Calculated properties

DFT-r2SCAN gives an N dangling bond (backed by two Si) with Se in place of the N near the interface of SiO2 on Si3N4 (6.0 Å into the amorphous Si3N4 from interface 2) (remark: one site in one model; one charge is only metastable; the glass itself may hold the carrier; the same calculation in HSE06 missed its lab check) an Et − Ev (+2/+1), a-Si3N4 of -0.36 eV.

DFT-HSE06 predicts that an N vacancy near the interface of Si3N4 on the polar faces of GaN (6.0 Å into the GaN from interface 2, the N face, (000-1), of GaN against Si3N4, at a site bonded to 4 Ga) (remark: one site in one model; a metastable level; this method missed its lab check) has an Et − Ev (+2/+1), a-Si3N4 of 0.06 eV and an EC − Et (+2/+1, a-Si3N4) of 4.39 eV.